Relaxed structures from a DFT study of these cases:
- the reaction Hf(HCOO)2* + F* + HCOOH(g) → Hf(HCOO)3* + HF(g) at a top Hf atom (originally bonded to 6 F; already out on the surface, 6.3 Å from its lattice site) on fluorinated monoclinic HfO2(-111), with 18.3 F per nm²
- the reaction Hf(HCOO)3* + F* → Hf vacancy + HfF(HCOO)3(g) at a top Hf atom (originally bonded to 6 F; already out on the surface, 6.3 Å from its lattice site) on fluorinated monoclinic HfO2(-111), with 18.3 F per nm²
- the reaction Hf* + 4 F* → Hf vacancy + HfF4(g) at a top Hf atom (originally bonded to 6 F; already out on the surface, 6.3 Å from its lattice site) on fluorinated monoclinic HfO2(-111), with 18.3 F per nm²
- the reaction Hf* + 4 F* + 3 HCOOH(g) → Hf vacancy + HfF(HCOO)3(g) + 3 HF(g) at a top Hf atom (originally bonded to 6 F; already out on the surface, 6.3 Å from its lattice site) on fluorinated monoclinic HfO2(-111), with 18.3 F per nm²
- a top Hf atom (originally bonded to 6 F; already out on the surface, 6.3 Å from its lattice site) carrying 2 HCOO (the surface has 2 F fewer) on fluorinated monoclinic HfO2(-111), with 18.3 F per nm²
- a top Hf atom (originally bonded to 6 F; already out on the surface, 6.3 Å from its lattice site) carrying 3 HCOO (the surface has 3 F fewer) on fluorinated monoclinic HfO2(-111), with 18.3 F per nm²

They can include metastable forms and reference structures, such as a clean host or a free molecule. Learned potentials proposed many of the starting structures, and made any amorphous part.

A slab (C3F45H3Hf36O54), relaxed in r2SCAN+rVV10 with the first 48 atoms held:
141
Lattice="11.8704 0 0 -4.9449 11.0328 0 0 0 30" pbc="T T F"
F 9.338 1.95 6.002
F 3.736 5.632 6
F -1.868 9.308 6
F 6.496 1.331 6.55
F 0.893 5.012 6.549
F 7.156 8.689 6.55
F 2.478 2.904 6.79
F 8.741 6.584 6.793
F 3.136 10.257 6.793
F -0.059 2.375 6.91
F 6.208 6.051 6.912
F 0.603 9.726 6.913
F 7.902 3.656 7.112
F 2.297 7.333 7.113
F -3.308 11.009 7.113
F 10.588 0.273 7.436
F 4.982 3.952 7.436
F -0.624 7.63 7.437
O 4.238 0.622 7.831
Hf 9.644 2.478 7.787
O -1.368 4.301 7.831
Hf 4.039 6.155 7.787
O 4.898 7.978 7.832
Hf -1.566 9.832 7.787
Hf 6.326 0.195 8.047
Hf 0.721 3.875 8.045
Hf 6.986 7.552 8.046
Hf 3.796 2.488 8.232
Hf -1.809 6.166 8.234
Hf 4.457 9.844 8.233
F 8.348 0.873 8.5
F 2.743 4.551 8.499
F -2.862 8.229 8.502
Hf 0.484 0.349 8.714
Hf 6.749 4.027 8.713
Hf 1.143 7.705 8.713
F 1.806 2.053 8.871
O 5.873 2.157 8.941
F 8.072 5.729 8.873
O 0.267 5.835 8.941
F 2.467 9.407 8.875
O 6.533 9.512 8.942
O -0.677 2.062 9.205
O 5.588 5.74 9.205
O -0.017 9.419 9.206
O 8.494 3.226 9.455
O 2.889 6.904 9.455
O -2.716 10.583 9.456
O 3.788 2.911 10.181
O -1.803 6.575 10.17
O 4.482 10.276 10.174
O 6.593 0.215 10.483
O 0.986 3.834 10.474
O 7.277 7.563 10.492
O 0.215 0.256 10.804
O 6.477 3.935 10.817
O 0.866 7.622 10.809
Hf 5.47 1.991 11.088
Hf -0.084 5.645 11.086
Hf 6.161 9.318 11.101
Hf -0.286 2.294 11.243
O 4.875 7.772 11.22
O 4.195 0.423 11.273
O -1.37 4.077 11.331
Hf 5.975 5.992 11.314
Hf 0.363 9.671 11.284
Hf 8.54 3.512 11.515
Hf 2.927 7.125 11.511
Hf -2.684 10.839 11.514
O 9.631 1.694 11.558
O 4.045 5.343 11.563
O -1.581 9.048 11.552
Hf 8.363 0.116 11.708
Hf -2.862 7.47 11.733
Hf 2.727 3.795 11.782
O 8.021 5.541 12.013
O 2.407 9.223 11.973
O 1.726 1.834 12.075
O 1.655 5.577 12.231
O 7.218 1.91 12.315
O -3.973 9.283 12.352
O -1.16 6.531 12.608
O 4.413 2.841 12.666
O 5.141 10.224 12.665
F -0.294 2.383 13.348
O 6 6.311 13.369
O 0.43 9.99 13.363
O 3.405 7.494 13.533
O 8.709 3.65 13.59
O -2.269 10.963 13.659
O 8.035 0.002 13.841
O -3.208 7.304 13.863
O 2.327 3.628 13.957
F 0.863 7.407 14.007
Hf 7.676 5.361 14.147
Hf 2.199 9.092 14.05
Hf 1.432 1.646 14.251
F -0.021 4.944 14.279
Hf 7.651 2.111 14.412
O 6.357 3.737 14.352
F 5.566 1.316 14.518
O -4.721 11.021 14.528
Hf 4.434 3.334 14.624
Hf -1.166 6.79 14.564
F 6.177 8.711 14.585
Hf -3.495 9.279 14.631
Hf 5.182 10.695 14.63
F 9.674 1.616 14.844
O -1.411 8.74 14.929
O 3.954 5.216 15.023
Hf 1.817 5.451 15.04
Hf 4.826 7.029 15.023
Hf -0.662 10.615 15.005
F 3.314 1.696 15.324
F 3.9 9.173 15.307
F -2.491 5.557 15.469
F 1.109 9.573 15.728
F 6.623 6.039 15.758
F 2.612 7.167 15.831
F 0.712 2.31 15.883
F 7.352 0.884 16.139
F 0.144 6.436 16.12
F -2.503 10.593 16.061
O 8.098 3.359 16.197
F 7.972 8.471 16.31
O 5.104 3.019 16.683
F 1.942 4.5 16.661
O 5.075 10.82 16.751
F 4.915 0.277 16.946
F 4.969 7.51 16.883
C 8.243 3.397 17.433
C 4.672 3.066 17.871
H 8.804 4.236 17.859
C 4.579 10.488 17.856
Hf 6.561 0.871 18.027
H 3.864 3.759 18.131
O 7.784 2.548 18.26
O 3.445 10.832 18.285
H 5.184 9.852 18.511
O 5.155 2.329 18.765
F 1.118 10.861 19.513

A slab (C3F45H3Hf36O54), relaxed in r2SCAN+rVV10 with the first 48 atoms held:
141
Lattice="11.8704 0 0 -4.9449 11.0328 0 0 0 30" pbc="T T F"
F 9.338 1.95 6.002
F 3.736 5.632 6
F -1.868 9.308 6
F 6.496 1.331 6.55
F 0.893 5.012 6.549
F 7.156 8.689 6.55
F 2.478 2.904 6.79
F 8.741 6.584 6.793
F 3.136 10.257 6.793
F -0.059 2.375 6.91
F 6.208 6.051 6.912
F 0.603 9.726 6.913
F 7.902 3.656 7.112
F 2.297 7.333 7.113
F -3.308 11.009 7.113
F 10.588 0.273 7.436
F 4.982 3.952 7.436
F -0.624 7.63 7.437
O 4.238 0.622 7.831
Hf 9.644 2.478 7.787
O -1.368 4.301 7.831
Hf 4.039 6.155 7.787
O 4.898 7.978 7.832
Hf -1.566 9.832 7.787
Hf 6.326 0.195 8.047
Hf 0.721 3.875 8.045
Hf 6.986 7.552 8.046
Hf 3.796 2.488 8.232
Hf -1.809 6.166 8.234
Hf 4.457 9.844 8.233
F 8.348 0.873 8.5
F 2.743 4.551 8.499
F -2.862 8.229 8.502
Hf 0.484 0.349 8.714
Hf 6.749 4.027 8.713
Hf 1.143 7.705 8.713
F 1.806 2.053 8.871
O 5.873 2.157 8.941
F 8.072 5.729 8.873
O 0.267 5.835 8.941
F 2.467 9.407 8.875
O 6.533 9.512 8.942
O -0.677 2.062 9.205
O 5.588 5.74 9.205
O -0.017 9.419 9.206
O 8.494 3.226 9.455
O 2.889 6.904 9.455
O -2.716 10.583 9.456
O 3.797 2.895 10.186
O -1.803 6.556 10.177
O 4.48 10.301 10.159
O 6.606 0.216 10.506
O 1.002 3.861 10.514
O 7.264 7.532 10.501
O 0.215 0.269 10.801
O 6.484 3.939 10.799
O 0.874 7.612 10.819
Hf 5.489 1.993 11.124
Hf -0.1 5.656 11.118
Hf 6.152 9.326 11.093
O 4.857 7.775 11.222
O 4.207 0.422 11.265
Hf -0.263 2.303 11.264
O -1.384 4.086 11.324
Hf 5.963 5.99 11.31
Hf 0.366 9.678 11.304
Hf 8.537 3.477 11.459
O 4.021 5.359 11.548
Hf 2.928 7.152 11.5
O -1.582 9.043 11.533
Hf -2.681 10.847 11.514
O 9.667 1.701 11.589
Hf 8.362 0.129 11.719
Hf -2.849 7.477 11.726
Hf 2.772 3.765 11.796
O 2.43 9.222 11.986
O 1.73 1.83 12.091
O 8.024 5.473 12.058
O 7.288 1.955 12.336
O 1.645 5.592 12.339
O -3.971 9.28 12.294
O -1.149 6.563 12.64
O 5.074 10.181 12.615
O 4.48 2.863 12.663
F -0.218 2.606 13.341
O 5.966 6.354 13.345
O 0.431 9.956 13.356
F 8.878 3.634 13.634
O 3.233 7.39 13.596
O -2.272 10.994 13.608
O -3.233 7.357 13.819
O 8.019 0.009 13.869
O 2.38 3.62 13.912
O 0.165 0.074 14.144
Hf 7.572 5.438 14.127
Hf 2.156 9.139 14.078
Hf 1.447 1.642 14.248
F 0.775 7.464 14.298
O 6.53 3.717 14.369
F -0.012 5.175 14.439
F 5.589 1.297 14.474
F 6.171 8.678 14.477
Hf -3.571 9.357 14.546
Hf 7.71 2.009 14.644
Hf 2.019 5.606 14.594
Hf -1.285 6.889 14.632
Hf 5.184 10.722 14.578
Hf 4.535 3.35 14.707
O 4.073 5.257 14.921
O -1.523 8.853 14.965
O 9.676 1.529 15.119
Hf 4.807 7.113 15.149
Hf -0.697 10.691 15.076
F 3.296 1.736 15.281
F 3.909 9.2 15.33
F 9.227 5.551 15.363
F 6.601 6.146 15.748
F 1.11 9.654 15.723
F 0.338 2.27 15.851
F 2.686 7.132 15.892
F -2.955 10.881 15.883
F 8.443 3.261 16.244
F 7.999 8.469 16.222
O 7.141 0.991 16.341
F 1.776 4.739 16.289
F 5.073 3.076 16.525
O 5.925 10.374 16.515
O -0.557 6.587 16.624
O -0.867 4.402 16.782
F -0.551 11.026 16.938
Hf 10.284 2.488 16.999
F 4.987 7.529 16.987
C -0.528 5.503 17.271
C 7.663 0.745 17.472
C 6.54 10.799 17.533
O 8.815 1.065 17.807
O -0.427 0.955 17.92
H 7.13 10.077 18.103
H 7.033 0.192 18.178
H -0.186 5.541 18.31
F 9.977 3.135 18.759

A slab (C3F45H3Hf36O54), relaxed in r2SCAN+rVV10 with the first 48 atoms held:
141
Lattice="11.8704 0 0 -4.9449 11.0328 0 0 0 30" pbc="T T F"
F 9.338 1.95 6.002
F 3.736 5.632 6
F -1.868 9.308 6
F 6.496 1.331 6.55
F 0.893 5.012 6.549
F 7.156 8.689 6.55
F 2.478 2.904 6.79
F 8.741 6.584 6.793
F 3.136 10.257 6.793
F -0.059 2.375 6.91
F 6.208 6.051 6.912
F 0.603 9.726 6.913
F 7.902 3.656 7.112
F 2.297 7.333 7.113
F -3.308 11.009 7.113
F 10.588 0.273 7.436
F 4.982 3.952 7.436
F -0.624 7.63 7.437
O 4.238 0.622 7.831
Hf 9.644 2.478 7.787
O -1.368 4.301 7.831
Hf 4.039 6.155 7.787
O 4.898 7.978 7.832
Hf -1.566 9.832 7.787
Hf 6.326 0.195 8.047
Hf 0.721 3.875 8.045
Hf 6.986 7.552 8.046
Hf 3.796 2.488 8.232
Hf -1.809 6.166 8.234
Hf 4.457 9.844 8.233
F 8.348 0.873 8.5
F 2.743 4.551 8.499
F -2.862 8.229 8.502
Hf 0.484 0.349 8.714
Hf 6.749 4.027 8.713
Hf 1.143 7.705 8.713
F 1.806 2.053 8.871
O 5.873 2.157 8.941
F 8.072 5.729 8.873
O 0.267 5.835 8.941
F 2.467 9.407 8.875
O 6.533 9.512 8.942
O -0.677 2.062 9.205
O 5.588 5.74 9.205
O -0.017 9.419 9.206
O 8.494 3.226 9.455
O 2.889 6.904 9.455
O -2.716 10.583 9.456
O 3.798 2.896 10.185
O -1.804 6.554 10.178
O 4.48 10.298 10.159
O 6.608 0.217 10.51
O 1 3.862 10.517
O 7.263 7.536 10.493
O 0.214 0.265 10.801
O 6.48 3.938 10.799
O 0.872 7.609 10.82
Hf 5.486 1.991 11.123
Hf -0.101 5.657 11.121
Hf 6.158 9.325 11.09
O 4.854 7.781 11.218
O 4.209 0.416 11.264
Hf -0.268 2.302 11.259
O -1.385 4.085 11.328
Hf 5.96 5.998 11.308
Hf 0.366 9.674 11.31
Hf 8.534 3.484 11.457
Hf 2.927 7.157 11.502
O -1.58 9.035 11.531
Hf -2.678 10.834 11.514
O 9.66 1.704 11.576
O 4.023 5.361 11.553
Hf 8.363 0.126 11.716
Hf -2.852 7.472 11.731
Hf 2.773 3.767 11.792
O 8.005 5.488 12.048
O 2.427 9.218 11.984
O 1.737 1.821 12.076
O 7.286 1.957 12.341
O 1.649 5.596 12.341
O -3.971 9.269 12.3
O -1.157 6.551 12.646
O 5.094 10.191 12.616
O 4.475 2.857 12.663
F -0.202 2.582 13.338
O 5.959 6.397 13.346
O 0.422 9.935 13.367
F 8.843 3.682 13.616
O 3.231 7.404 13.608
O -2.256 10.99 13.606
O -3.236 7.343 13.83
O 3.059 11.023 13.849
O 2.376 3.612 13.903
Hf 7.548 5.449 14.124
Hf 2.149 9.143 14.088
O 0.197 0.038 14.189
Hf 1.47 1.621 14.217
O 6.505 3.723 14.349
F 0.773 7.426 14.328
F -0.012 5.127 14.409
F 5.564 1.282 14.48
Hf 7.674 2.014 14.607
Hf 2.013 5.595 14.595
Hf -1.288 6.835 14.646
F 6.15 8.725 14.578
Hf -3.55 9.332 14.576
Hf 5.181 10.741 14.568
Hf 4.519 3.339 14.708
O 9.671 1.61 14.894
O 4.065 5.249 14.919
O -1.502 8.796 14.982
Hf -0.706 10.658 15.117
Hf 4.791 7.114 15.166
F 3.273 1.742 15.304
F 9.185 5.528 15.38
F 3.911 9.242 15.368
F 1.088 9.595 15.74
F 6.571 6.129 15.756
F 0.372 2.152 15.867
F 2.698 7.113 15.908
F -2.807 10.781 15.909
F 8.437 3.157 16.241
F 7.954 8.48 16.243
O 7.214 0.884 16.285
F 1.758 4.708 16.28
F 10.722 0.069 16.524
F 5.111 3.059 16.511
O -0.582 6.392 16.617
O -0.943 4.197 16.727
Hf 10.298 2.222 16.842
F 4.496 0.067 16.947
F 4.989 7.564 16.993
C -0.561 5.283 17.222
C 7.646 0.718 17.464
O 8.781 1.052 17.85
H 6.963 0.229 18.165
H -0.185 5.291 18.251
O -0.36 1.782 18.546
O 9.842 3.156 18.87
C -1.05 2.52 19.328
H -0.773 2.587 20.387
